Relaxed structures from a DFT study of SiF3N(CH3)2 adsorbed on Ni/Si-terminated NiSi(010) (axes b < a < c)

They can include metastable forms and reference structures, such as a clean host or a free molecule. Learned potentials proposed many of the starting structures, and made any amorphous part.

A slab (C2F3H6NNi40Si41), relaxed in rev-vdW-DF2 with the first 32 atoms held:
93
Lattice="11.2008 0 0 -5.6004 10.3126 0 0 0 25" pbc="T T F"
Ni 1.742 0.04 6
Ni 7.342 0.04 6
Si -0.473 0.931 6
Si 5.128 0.931 6
Ni 1.058 2.618 6
Ni 6.659 2.618 6
Si 3.273 3.509 6
Si 8.873 3.509 6
Ni 1.742 5.196 6
Ni 7.343 5.196 6
Si -0.473 6.087 6
Si 5.128 6.087 6
Ni 1.058 7.774 6
Ni 6.659 7.774 6
Si -2.328 8.666 6
Si 3.273 8.666 6
Si 2.328 1.647 7.682
Si 7.928 1.647 7.682
Ni -1.058 2.538 7.682
Ni 4.542 2.538 7.682
Si 0.473 4.225 7.682
Si 6.073 4.225 7.682
Ni -1.742 5.117 7.682
Ni 3.858 5.117 7.682
Si -3.273 6.803 7.682
Si 2.328 6.803 7.682
Ni -1.058 7.695 7.682
Ni 4.542 7.695 7.682
Si 0.473 9.382 7.682
Si 6.073 9.382 7.682
Ni -1.742 10.273 7.682
Ni 3.858 10.273 7.682
Ni 1.751 0.05 9.347
Ni 7.351 0.05 9.341
Si -0.452 0.935 9.343
Si 8.85 3.514 9.338
Si -0.452 6.101 9.331
Ni 1.066 7.791 9.342
Ni 6.646 7.782 9.348
Si -2.346 8.673 9.334
Si 3.27 8.67 9.345
Si 5.13 0.961 9.36
Ni 1.076 2.631 9.386
Ni 6.648 2.635 9.373
Si 3.306 3.524 9.394
Ni 1.762 5.2 9.375
Ni 7.329 5.204 9.358
Si 5.114 6.081 9.376
Si 2.352 1.621 11.044
Si 7.957 1.622 11.024
Ni -1.079 2.53 10.996
Si 0.398 4.249 10.996
Ni -1.751 5.136 10.972
Si -3.263 6.827 11.024
Si 2.346 6.818 11.034
Ni -1.074 7.711 10.979
Ni 4.535 7.704 11.034
Si 0.483 9.371 11.02
Si 6.076 9.375 11.032
Ni -1.713 10.275 11.012
Ni 3.884 10.26 11.01
Si 6.084 4.22 11.071
Ni 3.891 5.129 11.14
Ni 4.511 2.558 11.153
Ni 1.019 2.662 12.497
Ni 1.645 5.258 12.516
Ni 1.739 0.068 12.58
Ni 7.369 0.051 12.577
Si 5.254 0.869 12.639
Ni 6.708 2.626 12.559
Ni 7.402 5.245 12.576
Ni 1.041 7.798 12.567
Ni 6.718 7.849 12.599
Si -0.406 0.9 12.655
Si 3.105 3.54 12.725
Si 8.827 3.482 12.659
Si -0.489 6.097 12.675
Si 5.291 6.134 12.653
Si 3.196 8.622 12.695
Si -2.344 8.656 12.678
H 5.577 4.07 14.739
N 3.512 3.619 14.926
H 3.79 5.725 14.941
H 2.078 5.21 14.97
H 5.233 2.359 15.113
F 2.81 0.965 15.221
C 4.937 3.395 15.327
C 3.086 4.99 15.358
F 0.943 2.793 15.565
Si 2.469 2.425 15.711
H 5.07 3.606 16.4
H 3.091 5.066 16.459
F 2.795 2.469 17.265

A slab (C2F3H6NNi40Si41), relaxed in rev-vdW-DF2 with the first 32 atoms held:
93
Lattice="11.2008 0 0 -5.6004 10.3126 0 0 0 25" pbc="T T F"
Ni 1.742 0.04 6
Ni 7.342 0.04 6
Si -0.473 0.931 6
Si 5.128 0.931 6
Ni 1.058 2.618 6
Ni 6.659 2.618 6
Si 3.273 3.509 6
Si 8.873 3.509 6
Ni 1.742 5.196 6
Ni 7.343 5.196 6
Si -0.473 6.087 6
Si 5.128 6.087 6
Ni 1.058 7.774 6
Ni 6.659 7.774 6
Si -2.328 8.666 6
Si 3.273 8.666 6
Si 2.328 1.647 7.682
Si 7.928 1.647 7.682
Ni -1.058 2.538 7.682
Ni 4.542 2.538 7.682
Si 0.473 4.225 7.682
Si 6.073 4.225 7.682
Ni -1.742 5.117 7.682
Ni 3.858 5.117 7.682
Si -3.273 6.803 7.682
Si 2.328 6.803 7.682
Ni -1.058 7.695 7.682
Ni 4.542 7.695 7.682
Si 0.473 9.382 7.682
Si 6.073 9.382 7.682
Ni -1.742 10.273 7.682
Ni 3.858 10.273 7.682
Ni 1.752 0.05 9.35
Ni 7.35 0.051 9.342
Si -0.45 0.936 9.342
Si 8.849 3.518 9.337
Si -0.457 6.104 9.333
Ni 1.064 7.789 9.341
Ni 6.646 7.779 9.346
Si -2.345 8.67 9.336
Si 3.268 8.668 9.343
Si 5.13 0.961 9.359
Ni 1.078 2.632 9.387
Ni 6.647 2.636 9.375
Si 3.306 3.522 9.393
Ni 1.762 5.199 9.375
Ni 7.328 5.206 9.361
Si 5.113 6.077 9.376
Si 2.354 1.625 11.048
Si 7.961 1.628 11.021
Ni -1.082 2.537 10.989
Si 0.403 4.255 10.998
Ni -1.75 5.142 10.98
Si -3.268 6.831 11.03
Si 2.347 6.812 11.031
Ni -1.079 7.71 10.993
Ni 4.534 7.698 11.026
Si 0.486 9.361 11.018
Si 6.069 9.37 11.025
Ni -1.713 10.275 11.011
Ni 3.884 10.261 11.004
Si 6.08 4.224 11.072
Ni 3.893 5.122 11.141
Ni 4.512 2.559 11.158
Ni 1.004 2.661 12.485
Ni 1.666 5.248 12.527
Ni 7.387 0.045 12.566
Ni 1.73 0.065 12.568
Si 5.285 0.866 12.606
Ni 6.711 2.633 12.562
Ni 7.39 5.25 12.576
Ni 1.052 7.798 12.567
Ni 6.705 7.849 12.602
Si -0.411 0.902 12.652
Si 3.099 3.519 12.74
Si 8.828 3.492 12.656
Si -0.467 6.093 12.67
Si 5.27 6.138 12.666
Si 3.209 8.615 12.689
Si -2.357 8.665 12.686
H 5.609 2.99 14.689
H 3.926 1.225 14.831
N 3.516 3.31 14.858
H 2.189 1.632 14.95
H 5.151 4.683 15.021
C 3.197 1.907 15.294
C 4.922 3.636 15.262
F 2.666 5.92 15.307
F 0.895 3.976 15.543
Si 2.4 4.415 15.698
H 5.062 3.453 16.339
H 3.27 1.823 16.39
F 2.741 4.288 17.245

A slab (C2F3H6NNi40Si41), relaxed in rev-vdW-DF2 with the first 32 atoms held:
93
Lattice="11.2008 0 0 -5.6004 10.3126 0 0 0 25" pbc="T T F"
Ni 1.742 0.04 6
Ni 7.342 0.04 6
Si -0.473 0.931 6
Si 5.128 0.931 6
Ni 1.058 2.618 6
Ni 6.659 2.618 6
Si 3.273 3.509 6
Si 8.873 3.509 6
Ni 1.742 5.196 6
Ni 7.343 5.196 6
Si -0.473 6.087 6
Si 5.128 6.087 6
Ni 1.058 7.774 6
Ni 6.659 7.774 6
Si -2.328 8.666 6
Si 3.273 8.666 6
Si 2.328 1.647 7.682
Si 7.928 1.647 7.682
Ni -1.058 2.538 7.682
Ni 4.542 2.538 7.682
Si 0.473 4.225 7.682
Si 6.073 4.225 7.682
Ni -1.742 5.117 7.682
Ni 3.858 5.117 7.682
Si -3.273 6.803 7.682
Si 2.328 6.803 7.682
Ni -1.058 7.695 7.682
Ni 4.542 7.695 7.682
Si 0.473 9.382 7.682
Si 6.073 9.382 7.682
Ni -1.742 10.273 7.682
Ni 3.858 10.273 7.682
Ni 1.752 0.05 9.35
Ni 7.35 0.051 9.342
Si -0.45 0.937 9.342
Si 8.85 3.518 9.338
Si -0.456 6.104 9.333
Ni 1.064 7.789 9.341
Ni 6.646 7.78 9.346
Si -2.345 8.67 9.336
Si 3.268 8.668 9.343
Si 5.13 0.962 9.359
Ni 1.078 2.632 9.388
Ni 6.647 2.636 9.375
Si 3.306 3.522 9.393
Ni 1.762 5.199 9.375
Ni 7.328 5.206 9.361
Si 5.113 6.077 9.376
Si 2.355 1.625 11.048
Si 7.961 1.628 11.022
Ni -1.082 2.537 10.99
Si 0.403 4.255 10.998
Ni -1.75 5.142 10.98
Si -3.268 6.831 11.029
Si 2.346 6.813 11.032
Ni -1.079 7.71 10.993
Ni 4.534 7.698 11.026
Si 0.486 9.361 11.017
Si 6.07 9.369 11.025
Ni -1.713 10.274 11.01
Ni 3.884 10.261 11.004
Si 6.08 4.224 11.072
Ni 3.893 5.123 11.141
Ni 4.512 2.559 11.158
Ni 1.005 2.662 12.485
Ni 1.666 5.249 12.528
Ni 7.387 0.045 12.566
Ni 1.731 0.065 12.568
Si 5.285 0.866 12.605
Ni 6.71 2.633 12.562
Ni 7.39 5.251 12.575
Ni 1.051 7.798 12.567
Ni 6.706 7.849 12.602
Si -0.409 0.902 12.652
Si 3.1 3.519 12.741
Si 8.827 3.493 12.655
Si -0.467 6.093 12.671
Si 5.27 6.138 12.666
Si 3.209 8.615 12.689
Si -2.356 8.664 12.686
H 5.61 2.983 14.689
H 3.917 1.224 14.825
N 3.519 3.311 14.859
H 2.184 1.64 14.967
H 5.16 4.678 15.013
C 3.197 1.909 15.298
C 4.926 3.634 15.261
F 2.677 5.922 15.308
F 0.902 3.98 15.548
Si 2.408 4.419 15.701
H 5.068 3.456 16.338
H 3.284 1.823 16.393
F 2.75 4.292 17.247

A slab (C2F3H6NNi40Si41), relaxed in rev-vdW-DF2 with the first 32 atoms held:
93
Lattice="11.2008 0 0 -5.6004 10.3126 0 0 0 25" pbc="T T F"
Ni 1.742 0.04 6
Ni 7.342 0.04 6
Si -0.473 0.931 6
Si 5.128 0.931 6
Ni 1.058 2.618 6
Ni 6.659 2.618 6
Si 3.273 3.509 6
Si 8.873 3.509 6
Ni 1.742 5.196 6
Ni 7.343 5.196 6
Si -0.473 6.087 6
Si 5.128 6.087 6
Ni 1.058 7.774 6
Ni 6.659 7.774 6
Si -2.328 8.666 6
Si 3.273 8.666 6
Si 2.328 1.647 7.682
Si 7.928 1.647 7.682
Ni -1.058 2.538 7.682
Ni 4.542 2.538 7.682
Si 0.473 4.225 7.682
Si 6.073 4.225 7.682
Ni -1.742 5.117 7.682
Ni 3.858 5.117 7.682
Si -3.273 6.803 7.682
Si 2.328 6.803 7.682
Ni -1.058 7.695 7.682
Ni 4.542 7.695 7.682
Si 0.473 9.382 7.682
Si 6.073 9.382 7.682
Ni -1.742 10.273 7.682
Ni 3.858 10.273 7.682
Si -0.446 0.936 9.337
Si 8.856 3.522 9.332
Ni 1.759 5.2 9.346
Ni 7.339 5.208 9.343
Si -0.45 6.095 9.333
Si 5.135 6.093 9.341
Ni 1.052 7.788 9.347
Ni 6.655 7.789 9.344
Si 3.255 8.668 9.344
Ni 7.327 0.048 9.385
Ni 1.756 0.053 9.376
Si 5.097 0.949 9.394
Ni 1.075 2.63 9.357
Ni 6.642 2.626 9.375
Si 3.291 3.5 9.378
Si -2.326 8.694 9.361
Si 8.002 1.67 10.997
Ni -1.048 2.555 10.971
Si 0.465 4.248 11.021
Si 6.052 4.239 11.033
Ni -1.724 5.135 10.981
Ni 3.866 5.128 11.028
Si -3.284 6.79 11.024
Si 2.325 6.797 11.034
Ni -1.085 7.694 11.012
Ni 4.518 7.678 11.01
Si 0.448 9.355 11.042
Si 6.041 9.357 11.024
Ni 3.879 10.268 10.994
Si 2.316 1.647 11.074
Ni 4.509 2.548 11.145
Ni -1.711 10.296 11.154
Ni 7.381 0.08 12.497
Ni 6.756 2.681 12.517
Ni 1.691 0.049 12.558
Ni 0.996 2.671 12.578
Ni 7.357 5.215 12.568
Ni 1.683 5.27 12.598
Ni 1.062 7.805 12.578
Ni 6.629 7.785 12.577
Si -2.458 8.604 12.632
Si -0.429 0.907 12.655
Si 5.296 0.962 12.721
Si 8.89 3.516 12.675
Si 3.11 3.557 12.661
Si 5.198 6.045 12.691
Si -0.455 6.082 12.676
Si 3.207 8.632 12.661
H 2.819 1.47 14.724
N 4.89 1.04 14.911
H 4.596 3.144 14.931
H 6.312 2.643 14.956
H -2.42 10.078 15.109
F 0.007 8.702 15.218
C 3.466 0.806 15.316
C 5.306 2.414 15.347
F 7.465 0.232 15.558
Si 0.341 10.167 15.7
H 3.333 1.023 16.387
H 5.303 2.487 16.447
F 0.011 10.216 17.253
